Computed values

AgNb2Se4 [Pnnm]; PET-MAD corrected by r2SCAN, by classical dynamics; activation energy for Ag diffusion in the perfect crystal from MD with a DFT-corrected potential 0.20 eV; base-10 logarithm of the tracer self-diffusion coefficient of silver at 600 K with no defects introduced (value or upper bound) -4.73 log₁₀ of cm²/s